First-principles data

Within HSE06 on r2SCAN+rVV10 geometries, polar orthorhombic (Pca21) Hf<sub>0.5</sub>Zr<sub>0.5</sub>O<sub>2</sub> with Mg on 3.12% of the cation sites and compensating vacancies on 1.56% of the O sites (epitaxial constraint: polar phase (111), biaxial strain -3%, orientation of lowest energy for this phase, 1 SQS, Zr<sub>16</sub>Hf<sub>15</sub>MgO<sub>63</sub>) (remark: not checked against measurements) is found to have a computed band gap (counting any defect levels) of 5.31 eV. Within HSE06, Mn on Ga's site in InGaZnO4 (P2/m) (with its cations ordered, net spin 3 μB at charge +1 and 4 μB at charge 0) is found to have a mass-weighted displacement ΔQ between the charge states (+1/0) of 2.98 amu^½ Å and a largest displacement of an atom between the charge states (+1/0) of 0.28 Å. An N atom (in C5H9N2, which has no bond to the surface; bonded to 3 C; one of 2 alike) of reacted 1,3-dimethylimidazol-2-ylidene (turned into C5H9N2 (with H from the slab, with no bond to the surface)) on 1 ML H(fcc)/Ru(0001) (coverage = 0.99/nm2) was studied in PBEsol ΔSCF on r2SCAN+rVV10 geometries (remark: not checked against measurements; other products may be lower; a charge-transfer final state, so the main line may lie higher), where its core-level N 1s binding-energy shift (relative to N bonded to 3 C in gaseous IMe, after adding the adsorbate-free surface's work function) equals 0.94 eV. The reaction O-H* + RuCpEt(CO)2 → O-RuEt(CO)2* + CpH (RuCpEt(CO)2 = dicarbonyl(cyclopentadienyl)(ethyl)ruthenium) at a full inhibitor layer of bis(dimethylamino)dimethylsilane (bound by SiMe2(NMe2)2 + H* → SiC4H12N* + C2H7N; 0.7 per nm²) on methyl-terminated amorphous SiO<sub>2</sub> with residual OH (2.8 Si-CH<sub>3</sub> and 1.4 OH per nm²), a model of SiOCH (at a gas pressure of 10 Pa, in a 1.45 nm² simulation cell) was studied in transition-state theory on optB88-vdW//r2SCAN+rVV10 (remark: not checked against measurements; one patch of a glass that a learned potential made; the slab may have a lower form; with estimated vibrations), where its Arrhenius activation energy of the reaction from the adsorbed state (250 °C) equals 1.56 eV, its log10 of the rate constant of the reaction from the adsorbed state in s⁻¹ (250 °C) equals -2.7, its log10 of the reverse rate constant in s⁻¹ (250 °C) equals 10.6, its Arrhenius activation energy of desorption of the gaseous product (250 °C) equals 0.77 eV, its log10 of the rate constant of desorption of the gaseous product in s⁻¹ (250 °C) equals 10.1 and its log10 of the reaction probability per collision (250 °C) equals -13.8. An O atom (bonded to 2 In, 1 Ga and 1 Zn; to 2 In and 1 Zn without the defect; 2.49 Å from the defect) at interstitial H (charge -1; as H on metal; nearest metals In at 1.8 Å, In at 2.1 Å, Zn at 2.5 Å, Ga at 2.5 Å and Zn at 3.2 Å) in amorphous In-Ga-Zn oxide (In:Ga:Zn = 4:2:3) was studied in r²SCAN (remark: such values missed their lab check; a learned potential made the glass; usually not the lowest form at this charge), where its quadrupole coupling C_Q of ¹⁷O equals -1.93 MHz and its field-gradient asymmetry η equals 0.48. Within r2SCAN+rVV10, N<sub>S</sub> in hexagonal CdS (remark: the spin is unsure; this charge state isn't settled) is found to have a local moment on the N atom (charge +3, in its PAW sphere) of 0.79 μB, a local moment on the N atom (charge +2, in its PAW sphere) of 0.35 μB and a local moment on the N atom (charge 0, in its PAW sphere) of 0.33 μB. Ir<sub>i</sub> in 4H-SiC (total magnetic moment 1 μB for q = +2 and 0 μB for q = +1, metastable configuration at q = +2) was studied in DD-r2SCAN + one-dimensional multiphonon theory with HSE06 coupling (remark: one charge is never the lowest (negative U); from an extrapolated curve; such values missed their lab check badly, and real capture can be far faster), where its direct multiphonon capture cross-section at 300 K (hole capture at charge +1) equals 4.3e-17 cm². Within harmonic transition-state theory on optB88-vdW//rev-vdW-DF2, the elementary step SiO* + * → O* + Si* on Mo(110) with 16.9 Si/nm² pre-adsorbed (1.12 nm² surface supercell) (remark: the same calculation in rev-vdW-DF2 missed its lab check on clean surfaces' barriers; the barrier may be too high, as the path starts above the reactants' lowest state) is found to have a log10 of the forward rate constant in s⁻¹ (200 °C) of 6.5, a log10 of the forward rate constant in s⁻¹ (300 °C) of 7.6, a log10 of the forward rate constant in s⁻¹ (400 °C) of 8.4 and a log10 of the reaction probability per collision from the gas (300 °C) of 0.0. Within harmonic transition-state theory on r2SCAN+rVV10//rev-vdW-DF2, the reaction CH3C(O)2CHC(CH3)O* → CH3C(CH)O* + CH3C(O)O* on Co(0001) (remark: the same calculation in rev-vdW-DF2 missed its lab check on barriers) is found to have a log10 of the forward rate constant in s⁻¹ (200 °C) of 7.4, a log10 of the forward rate constant in s⁻¹ (300 °C) of 8.5, a log10 of the forward rate constant in s⁻¹ (400 °C) of 9.2 and a log10 of the backward rate constant in s⁻¹ (300 °C, per site at unit coverages) of 4.0. Within RPBE, the Σ11 (77-1)/(-5-57)[1-10] asymmetric tilt grain boundary in rock-salt TiN (remark: not checked against measurements) is found to have a work of separation of 2.88 J/m². Within r2SCAN-D4/SMD//B3LYP-D4 with no outer waters, the aqueous conversion of [Ca(C6H4O2)(H2O)6] (capped octahedral, singlet, ligand bound by 1 phenolic O) to [Ca(C6H4O2)(H2O)5] (capped trigonal prismatic, singlet, ligand bound by 2 phenolic O) (balanced by liquid water; ligand, in any protonation state: catecholate) (remark: not checked against measurements) is found to have a standard Gibbs energy change at 25 °C of 9.2 kJ/mol. Within r²SCAN, a single Ti vacancy in amorphous Ti<sub>38</sub>B<sub>25</sub>N<sub>37</sub> (averaged over sites) (remark: not checked against measurements; a learned potential made the glass; sites were chosen for an easy hop of the host's atom) is found to have a barrier for a neighbouring Ti atom to hop in of 1.20 eV.